Simulation summary

When the V(Ga) (q = 0) defect (next to 1 Au, 6 Ga and 7 Ru) in Au1 Ga6 Ru5 (space group Immm) (24-site supercell) is calculated with rev-vdW-DF2, the density of states N(E) averaged over approximately EF ± 0.4 eV is 0.790 states/eV per atom.

We ran WC on a Ba1 Mg2 S3(010) slab (space group Immm) (thickness t = 5.2 Å) and found that its EA is 2.3 eV.

We ran PBEsol+DMFT on a Cr2 Rh3 Zn1(110) slab (space group P4/mmm) (thickness t = 6.3 Å) and found that its maximum PM-phase persistent d-shell moment is 3.842 Bohr magnetons and its max. instantaneous d moment is 4.019 Bohr magnetons.

When the V(Mg) (q = 0) defect (8-fold site) in ordered Mg₀.₇₅Zn₀.₂₅La (space group P4/mmm) (32 atoms per supercell, pure elements as reference) is calculated with LDA (remark: doubtful: it includes the strain energy of another functional's geometry), the formation energy is 1.5 eV.

We ran PBEsol on a Co6 Ge6 Li1(10-11) slab (space group P6/mmm) (thickness t = 3.7 Å) and found that its specific surface energy is 1.7 J/m^2.

When Ge1 Pd1 Pt1 (space group P6₃mc) is calculated with r²SCAN, the ΔEf is -0.5 eV atom⁻¹.

When a Hf2 Mo1 N2 Ti1(010) slab (space group Amm2) (thickness t = 3.7 Å) is calculated with r²SCAN, the specific surface energy is 2.7 J/m^2.

We ran WC on Cu3 Pd3 Ti1 Y1 (space group Pm) and found that its density of states N(E) averaged over approximately EF ± 0.4 eV is 0.582 states/eV per atom.

We ran HSE06 on a Co1 Hf1 In1 Ir1(110) slab (space group F-43m) (thickness t = 6.7 Å) and found that its density of states N(E) averaged over approximately EF ± 0.2 eV is 0.341 states/eV per atom, its spin polarization near the Fermi level is -5.90 % and its max. atomic spin moment ms is 1.718 Bohr magnetons.

When a B1 Mn2 Rh6(111) slab (space group Fm-3m) (thickness t = 17.9 Å) is calculated with r²SCAN+rVV10 (remark: doubtful: it includes the strain energy of another functional's geometry), the specific surface energy is 2.4 J/m^2.

When Ba2 Bi1 Ca1 Na3 Sb2 (space group Amm2) is calculated with r²SCAN, the V/N is 34 Å^3/atom.

When a neutral Ni vacancy in MnPdNi2 (space group P4/mmm) (32-atom cell) is calculated with PBEsol, the average outward displacement of the defect's nearest neighbors is -0.010 Å and the largest displacement of a host atom is 0.057 Å.

When a Heusler HfPd₂Al(110) slab (thickness t = 4.5 Å) is calculated with MGGAC, the density of states N(E) averaged over approximately EF ± 0.2 eV is 0.893 states/eV per atom.

We ran PBEsol on an Ag1 B1 Se2(110) slab (space group I-42d) (thickness t = 10.0 Å) and found that its EA is 3.9 eV.

When the Rh(Au) (q = 0) defect in Au4 Mg2 Rh1 (space group I4/mmm) (28-site supercell) is calculated with r²SCAN, the density of states N(E) averaged over approximately EF ± 0.4 eV is 0.459 states/eV per atom.

We ran BEEF-vdW on C4 Ta2 W1 Zr1 (space group I-4m2) and found that its density of states N(E) averaged over approximately EF ± 0.2 eV is 0.352 states/eV per atom.

We ran r²SCAN on the Sb(Pb) defect in Cd1 Pb1 Rb2 (space group Cmcm) (substituted fraction x = 1/8) (remark: doubtful) and found that its substitutional energy is -0.7 eV.

When the Ag(Pt) (q = 0) defect in Ag1 Ca1 Pt4 (space group F-43m) (24 atoms per supercell, pure elements as reference) is calculated with r²SCAN, the formation energy is 0.9 eV.

We ran PBEsol on Co2 Cs4 F2 S1 Se3 (space group Cm) and found that its polycrystalline transverse sound velocity is 2.143 km/s and its Debye temperature ΘD from the average sound velocity is 250.4 K.

When O6 Pb2 Re1 Zn1 (space group I4/m) is calculated with PBEsol, the V/N is 13 Å^3/atom.

When a 2D sheet of P1 Te2 Ti2 (space group R-3m) (layer count 1) is calculated with r²SCAN+D3(BJ), the ΔEf is -1.0 eV atom⁻¹.

When Cd1 Ge1 K2 Se4 (space group I-42m) is calculated with PBEsol, the CBM effective mass is 0.44 m0.

When S8 Ta1 W3 (space group Imm2) is calculated with r²SCAN+D3(BJ), the cell parameter a is 3.209 Å, the b-axis lattice constant is 24.54 Å and the cell length c is 5.561 Å.

When the (010) surface of MnFe2Ni3 (space group Amm2) (6.9 Å film) is calculated with PET-OMat-S (machine-learned potential), the specific surface energy is 2.3 J/m^2.